1. P at the Rh(111)/TiN(111) coincidence interface with Ti-terminated TiN, solute at the most open of the Rh sites, 1.00 nm² of interface per solute, matching 16:13 surface unit cells, rotated 13.9°, TiN at -0.4% and -0.4% strain: r²SCAN (remark: not checked against measurements; an idealized interface, with no sites tried inside the TiN) segregation energy relative to a substitutional site in bulk Rh (negative = favorable segregation) -0.17 eV
2. Cl at the Σ3 (112)[1-10] symmetric tilt grain boundary in fcc Rh, substituting for Rh 1.1 Å from the boundary plane, one solute atom per 0.71 nm²: r²SCAN (remark: this method missed its lab check) segregation energy relative to a substitutional site in bulk Rh (negative = favorable segregation) -0.62 eV
3. Si at the Rh/TaN coincidence phase boundary, (111) plane of Rh against the N-terminated (0001) plane of WC-type TaN, areal solute density 1/1.00 nm⁻², commensurate 16:13 surface cells, θ = 13.9°, ε(TaN) = 1.5%, 1.5%: r²SCAN (remark: not checked against measurements; an idealized interface, with no sites tried inside the TaN) ΔE_seg for the most stable segregation site, bulk Rh substitutional reference (negative = attractive) -0.28 eV
4. Mo at the Rh/α-Al₂O₃ coincidence phase boundary, (111) plane of Rh against the Al-terminated (0001) plane of α-Al₂O₃, areal solute density 1/0.75 nm⁻², commensurate 3:1 surface cells, θ = 30°, ε(Al₂O₃) = -2.2%, -2.2%: r²SCAN (remark: not checked against measurements; an idealized interface, with no sites tried inside the Al2O3; the cell's two interfaces act on each other across the thin layer; the host has moments that may be an artifact) ΔE_seg for the most stable segregation site, bulk Rh substitutional reference (negative = attractive) -0.28 eV